DFT results

* amorphous In-Ga-Zn oxide (In:Ga:Zn = 5:1:3), O atom (bonded to 3 In and 1 Zn; 2.68 Å from the defect) at an O vacancy holding one H (charge +1; as H on metal; the missing O was bonded to 3 In and 1 Zn; nearest metals Zn at 1.6 Å, In at 2.1 Å, In at 2.6 Å, Zn at 3.0 Å and In at 3.0 Å): r²SCAN (remark: such values missed their lab check; a learned potential made the glass) oxygen-17 quadrupolar coupling C_Q 1.71 MHz, quadrupole asymmetry parameter η 0.67
* amorphous In-Ga-Zn-O (In:Ga:Zn = 2:2:1), O atom (bonded to 3 In and 1 Zn at 1.98 to 2.19 Å), pristine structure from quench run 7: r²SCAN (remark: such values missed their lab check; a learned potential made the glass) oxygen-17 quadrupolar coupling C_Q -2.05 MHz, quadrupole asymmetry parameter η 0.45